1. a-SiO2 slab with 4.1 surface OH per nm², reaction O-H* + HfI4 → O-HfI3* + HI at a full inhibitor layer of (dimethylamino)trimethylsilane (bound by SiMe3(NMe2) + H* → SiC3H9* + C2H7N; 2.8 per nm²), less one molecule per cell,, 1.45 nm² cell, gas at 10 Pa: transition-state theory on r²SCAN+rVV10 (remark: not checked against measurements; one patch of a glass that a learned potential made; the slab has a lower form; with estimated vibrations) log10(k_des/s⁻¹) of the gaseous product at 250 °C 12.1, log10 of the reaction probability per impingement at T = 250 °C -4.5